gaseous IrF2, name: iridium difluoride
functional: binary-encounter-Bethe (BEB) theory on Hartree-Fock orbitals with an ωB97M-V threshold
remark: not checked against measurements; Hartree-Fock's electronic state may differ from DFT's
total ionization cross section at an incident electron energy of 12 eV: 0.0938 Å²
total ionization cross section at an incident electron energy of 15 eV: 0.517 Å²
total ionization cross section at an incident electron energy of 20 eV: 1.63 Å²
total ionization cross section at an incident electron energy of 30 eV: 3.78 Å²
total ionization cross section at an incident electron energy of 50 eV: 5.82 Å²
total ionization cross section at an incident electron energy of 70 eV: 6.57 Å²

gaseous SbHF2, name: difluorohydridoantimony
functional: binary-encounter-Bethe (BEB) theory on Hartree-Fock orbitals with an ωB97M-V threshold
remark: not checked against measurements
total ionization cross section at an incident electron energy of 12 eV: 0.148 Å²
total ionization cross section at an incident electron energy of 15 eV: 0.541 Å²
total ionization cross section at an incident electron energy of 20 eV: 1.49 Å²
total ionization cross section at an incident electron energy of 30 eV: 3.37 Å²
total ionization cross section at an incident electron energy of 50 eV: 5.08 Å²
total ionization cross section at an incident electron energy of 70 eV: 5.65 Å²

gaseous GaH2Me, name: dihydrido(methyl)gallium
functional: binary-encounter-Bethe (BEB) theory on Hartree-Fock orbitals with an ωB97M-V threshold
remark: not checked against measurements
total ionization cross section at an incident electron energy of 12 eV: 0.286 Å²
total ionization cross section at an incident electron energy of 15 eV: 1.03 Å²
total ionization cross section at an incident electron energy of 20 eV: 2.74 Å²
total ionization cross section at an incident electron energy of 30 eV: 4.93 Å²
total ionization cross section at an incident electron energy of 50 eV: 6.63 Å²
total ionization cross section at an incident electron energy of 70 eV: 6.93 Å²

gaseous C2F4, name: tetrafluoroethylene
functional: binary-encounter-Bethe (BEB) theory on Hartree-Fock orbitals with an ωB97M-V threshold
remark: not checked against measurements
total ionization cross section at an incident electron energy of 12 eV: 0.141 Å²
total ionization cross section at an incident electron energy of 15 eV: 0.393 Å²
total ionization cross section at an incident electron energy of 20 eV: 0.802 Å²
total ionization cross section at an incident electron energy of 30 eV: 2.57 Å²
total ionization cross section at an incident electron energy of 50 eV: 4.94 Å²
total ionization cross section at an incident electron energy of 70 eV: 6.03 Å²

gaseous SO2Br2, name: dibromodioxosulfur
functional: binary-encounter-Bethe (BEB) theory on Hartree-Fock orbitals with an ωB97M-V threshold
remark: not checked against measurements
total ionization cross section at an incident electron energy of 12 eV: 0.0769 Å²
total ionization cross section at an incident electron energy of 15 eV: 1.09 Å²
total ionization cross section at an incident electron energy of 20 eV: 3.54 Å²
total ionization cross section at an incident electron energy of 30 eV: 7.29 Å²
total ionization cross section at an incident electron energy of 50 eV: 10.6 Å²
total ionization cross section at an incident electron energy of 70 eV: 11.5 Å²

gaseous SiFBr, name: bromofluorosilylene
functional: binary-encounter-Bethe (BEB) theory on Hartree-Fock orbitals with an ωB97M-V threshold
remark: not checked against measurements
total ionization cross section at an incident electron energy of 12 eV: 0.329 Å²
total ionization cross section at an incident electron energy of 15 eV: 1.49 Å²
total ionization cross section at an incident electron energy of 20 eV: 3.28 Å²
total ionization cross section at an incident electron energy of 30 eV: 5.67 Å²
total ionization cross section at an incident electron energy of 50 eV: 7.43 Å²
total ionization cross section at an incident electron energy of 70 eV: 7.70 Å²

gaseous Sn(OMe)4, name: tetramethoxotin
functional: binary-encounter-Bethe (BEB) theory on Hartree-Fock orbitals with an ωB97M-V threshold
remark: not checked against measurements
total ionization cross section at an incident electron energy of 12 eV: 0.497 Å²
total ionization cross section at an incident electron energy of 15 eV: 1.99 Å²
total ionization cross section at an incident electron energy of 20 eV: 5.70 Å²
total ionization cross section at an incident electron energy of 30 eV: 12.2 Å²
total ionization cross section at an incident electron energy of 50 eV: 18.3 Å²
total ionization cross section at an incident electron energy of 70 eV: 20.1 Å²

gaseous PHCl2, name: dichlorophosphine
functional: binary-encounter-Bethe (BEB) theory on Hartree-Fock orbitals with an ωB97M-V threshold
remark: not checked against measurements
total ionization cross section at an incident electron energy of 12 eV: 0.290 Å²
total ionization cross section at an incident electron energy of 15 eV: 1.29 Å²
total ionization cross section at an incident electron energy of 20 eV: 3.69 Å²
total ionization cross section at an incident electron energy of 30 eV: 6.90 Å²
total ionization cross section at an incident electron energy of 50 eV: 9.37 Å²
total ionization cross section at an incident electron energy of 70 eV: 9.75 Å²

gaseous Zn(O2CH)2, name: bis(formato)zinc
functional: binary-encounter-Bethe (BEB) theory on Hartree-Fock orbitals with an ωB97M-V threshold
remark: not checked against measurements
total ionization cross section at an incident electron energy of 12 eV: 0.0585 Å²
total ionization cross section at an incident electron energy of 15 eV: 0.650 Å²
total ionization cross section at an incident electron energy of 20 eV: 2.25 Å²
total ionization cross section at an incident electron energy of 30 eV: 5.49 Å²
total ionization cross section at an incident electron energy of 50 eV: 8.96 Å²
total ionization cross section at an incident electron energy of 70 eV: 10.3 Å²

gaseous Lu(OH)3, name: trihydroxolutetium
functional: binary-encounter-Bethe (BEB) theory on Hartree-Fock orbitals with an ωB97M-V threshold
remark: not checked against measurements; Hartree-Fock's electronic state may differ from DFT's
total ionization cross section at an incident electron energy of 12 eV: 0.116 Å²
total ionization cross section at an incident electron energy of 15 eV: 1.01 Å²
total ionization cross section at an incident electron energy of 20 eV: 2.77 Å²
total ionization cross section at an incident electron energy of 30 eV: 5.44 Å²
total ionization cross section at an incident electron energy of 50 eV: 8.09 Å²
total ionization cross section at an incident electron energy of 70 eV: 9.10 Å²

gaseous SiH(CF3), name: hydrido(trifluoromethyl)silicon
functional: binary-encounter-Bethe (BEB) theory on Hartree-Fock orbitals with an ωB97M-V threshold
remark: not checked against measurements
total ionization cross section at an incident electron energy of 12 eV: 0.352 Å²
total ionization cross section at an incident electron energy of 15 eV: 0.949 Å²
total ionization cross section at an incident electron energy of 20 eV: 2.01 Å²
total ionization cross section at an incident electron energy of 30 eV: 4.27 Å²
total ionization cross section at an incident electron energy of 50 eV: 6.52 Å²
total ionization cross section at an incident electron energy of 70 eV: 7.32 Å²

gaseous GeCl(OH), name: chloro(hydroxo)germanium
functional: binary-encounter-Bethe (BEB) theory on Hartree-Fock orbitals with an ωB97M-V threshold
remark: not checked against measurements
total ionization cross section at an incident electron energy of 12 eV: 0.204 Å²
total ionization cross section at an incident electron energy of 15 eV: 1.14 Å²
total ionization cross section at an incident electron energy of 20 eV: 2.99 Å²
total ionization cross section at an incident electron energy of 30 eV: 5.53 Å²
total ionization cross section at an incident electron energy of 50 eV: 7.54 Å²
total ionization cross section at an incident electron energy of 70 eV: 7.94 Å²